First-principles data

BaSb2O6 (P-31m); r2SCAN+rVV10; bulk elastic modulus: 100 GPa
PbAl2S4 (Cccm); r2SCAN+rVV10; bulk elastic modulus: 46 GPa
Au$_{2}$CeIn (Fm$\bar{3}$m, #225); DFT-r2SCAN; bulk elastic modulus: 85 GPa
tetragonal yttrium oxychloride (P4/nmm, #129); r2SCAN+rVV10; bulk elastic modulus: 88 GPa
CeFe4As12 (Im-3), no spin; DFT-r2SCAN; bulk elastic modulus: 131 GPa
Cd$_{4}$KP$_{3}$ (R$\bar{3}$m, #166); DFT-r2SCAN; bulk elastic modulus: 44 GPa
CaGd$_{2}$N$_{2}$ (P4/nmm, #129); DFT-r2SCAN; bulk elastic modulus: 79 GPa
B$_{2}$CrMo$_{2}$ (P4/mbm, #127); DFT-r2SCAN; bulk elastic modulus: 290 GPa